* Al [Fm3̄m, No. 225], foreign In atom on the (111) crystal face, unreconstructed, with the B step (close-packed, with a triangular microfacet), on the vicinal (332) surface with terraces 13.1 Å wide, one In per 8.5 Å of step, with In as an adatom on the terrace, in an hcp hollow: GGA-PBEsol height above the unrelaxed terrace 2.38 Å, shortest In-Al distance 2.92 Å
* Ru [P6₃/mmc, No. 194], atomic sulfur adsorbed on the (0001) surface, unreconstructed, with the A step (close-packed, with a square microfacet), on the vicinal (01-19) surface with terraces 10.5 Å wide on average, between A and B steps in turn, one S per 8.1 Å of step, with S in the terrace's middle, in an hcp hollow, bonded to 3 Ru of the terrace: GGA-PBEsol height above the unrelaxed terrace 1.60 Å, shortest S-Ru distance 2.28 Å